First-principles data

amorphous InGaZnO4 of low density (5.24 g/cm³), O atom (bonded to 3 In; 2.66 Å from the defect) at interstitial H (charge +1; as a hydroxyl; nearest metals In at 2.6 Å, In at 2.7 Å, In at 2.7 Å, Zn at 2.7 Å and Zn at 3.6 Å) by r²SCAN (remark: not checked against measurements; a learned potential made the glass; without the cell's charged background, about 0.2 eV higher per unit of positive charge; with the core hole its sign may differ) → initial-state O 1s core-level shift (CLS) from the mean O binding energy in the defect-free film -0.08 eV, initial-state O 1s core-level shift (CLS) from the same atom's binding energy in the pristine structure 0.12 eV